At the r2SCAN+U level, Ni2HfO5 (P21/c) shows a density of 7.36 g/cm^3, an E_compound − E_competing phases of 181 meV/atom and a density of states at the Fermi level of 0.12 per eV per atom.

At the GGA-PBEsol level, Ti₄NbAl (P3m1, #156) shows a density of 5.31 g/cm^3, an E_compound − E_competing phases of 56 meV/atom and a density of states at the Fermi level of 0.52 per eV per atom.

At the r2SCAN+U level, MnCrOF₂ (P1̄, #2) shows a density of 4.00 g/cm^3 and an E_compound − E_competing phases of 252 meV/atom.

According to r²SCAN, Ti2MoCr (P21/m) has a density of 6.47 g/cm^3, an E_compound − E_competing phases of 55 meV/atom, an atomization energy per atom of 4.63 eV per atom and a density of states at the Fermi level of 0.77 per eV per atom.

According to r²SCAN, YRhCdSi (Cmcm, #63) (no spin) has a density of 6.98 g/cm^3, an atomization energy per atom of 4.64 eV per atom and a density of states at the Fermi level of 0.467 per eV per atom.

At the r2SCAN+U level, BaLa₂MnO₆ (P2₁, #4) shows a density of 6.32 g/cm^3 and an E_compound − E_competing phases of 23 meV/atom.

According to r²SCAN, LaCu2InO5 (Pc) has a density of 6.35 g/cm^3, an E_compound − E_competing phases of 68 meV/atom and an atomization energy per atom of 4.98 eV per atom.

At the r2SCAN+rVV10 level, BiCu(CO₃)₂ (P1̄, #2) shows a density of 4.99 g/cm^3, an E_compound − E_competing phases of 60 meV/atom and an atomization energy per atom of 5.18 eV per atom.

According to r2SCAN+U+rVV10, CrMoF₇ (P1̄, #2) has a density of 3.89 g/cm^3 and an E_compound − E_competing phases of 12 meV/atom.

According to r2SCAN+U, Ca₄TiO₅ (R3̄, #148) has a density of 3.60 g/cm^3 and an E_compound − E_competing phases of 73 meV/atom.

At the r²SCAN level, hexagonal yttrium orthophosphate shows a density of 3.58 g/cm^3, an E_compound − E_competing phases of 50 meV/atom and an atomization energy per atom of 6.40 eV per atom. Measurements on YPO4 (xenotime (zircon type), I41/amd) find a density of 4.307 g/cm³ (299 K, X-ray density, X-ray diffraction).

At the r²SCAN level, LuNi₂O₄ (Fd3̄m, #227) shows a density of 7.56 g/cm^3, an E_compound − E_competing phases of 160 meV/atom, an atomization energy per atom of 5.53 eV per atom and a density of states at the Fermi level of 0.53 per eV per atom.

At the r2SCAN+rVV10 level, VBi₃ (Pnma, #62) shows a density of 9.58 g/cm^3, an E_compound − E_competing phases of 108 meV/atom, an atomization energy per atom of 3.05 eV per atom and a density of states at the Fermi level of 0.47 per eV per atom.

According to r2SCAN+rVV10, CuBi₃ (R3̄m, #166) has a density of 10.61 g/cm^3, an E_compound − E_competing phases of 179 meV/atom, an atomization energy per atom of 2.76 eV per atom and a density of states at the Fermi level of 0.48 per eV per atom.

According to r2SCAN+rVV10, Ag₃GaI₄ (Cm, #8) has a density of 5.62 g/cm^3, an E_compound − E_competing phases of 123 meV/atom and an atomization energy per atom of 2.53 eV per atom.

At the r²SCAN level, CaSi₂O₅ (Pbam, #55) shows a density of 3.84 g/cm^3, an E_compound − E_competing phases of 141 meV/atom and an atomization energy per atom of 6.24 eV per atom.

According to r²SCAN, GaSiBO5 (P1) has a density of 3.71 g/cm^3, an E_compound − E_competing phases of 48 meV/atom and an atomization energy per atom of 6.04 eV per atom.

According to r2SCAN+U+rVV10, TiW₂O₇ (Pc, #7) has a density of 7.52 g/cm^3 and an E_compound − E_competing phases of 45 meV/atom.

According to r2SCAN+U, AgNiFeTiO5 (Pmn21) has a density of 5.44 g/cm^3.

According to HSE, Lu₂Sc₆CrN₉ (R3̄, #148) has a density of 6.39 g/cm^3 and an E_compound − E_competing phases of 47 meV/atom.

At the r²SCAN level, ReCoCu₂AuGe (I4/mmm, #139) shows a density of 13.05 g/cm^3, an E_compound − E_competing phases of 189 meV/atom, an atomization energy per atom of 4.43 eV per atom and a density of states at the Fermi level of 0.44 per eV per atom.

According to r²SCAN, WCo₃ (P6̄m2, #187) has a density of 12.21 g/cm^3, an E_compound − E_competing phases of 305 meV/atom, an atomization energy per atom of 5.23 eV per atom and a density of states at the Fermi level of 0.93 per eV per atom.

At the r²SCAN level, GaHf₂O₄ (P1, #1) shows a density of 9.05 g/cm^3, an E_compound − E_competing phases of 87 meV/atom, an atomization energy per atom of 7.02 eV per atom and a density of states at the Fermi level of 0.03 per eV per atom.

At the GGA-PBEsol level, CaY₅Ni₂N₆ (P4mm, #99) shows a density of 5.75 g/cm^3, an E_compound − E_competing phases of 59 meV/atom and a density of states at the Fermi level of 0.42 per eV per atom.